Ga2In2Se3Te in P3m1, trigonal (-2.4% (0001) biaxial strain, out-of-plane dimension fixed) was studied in PBE0@PBE, where its calculated minimum direct band gap equals 2.020 eV.
Within r2SCAN, ZrGeSi2O8 in P2/m (-2% biaxial strain in the (100) plane) is found to have a calculated minimum direct band gap of 1.885 eV.
Within PBE0+D3(BJ)-ATM, ScMgKN2 in P-4m2, tetragonal (+0.8% [001] uniaxial strain) is found to have a calculated minimum direct band gap of 4.161 eV.
Within GLLB-SC, WHfLi2O6 in R3, rhombohedral is found to have a calculated minimum direct band gap of 5.279 eV.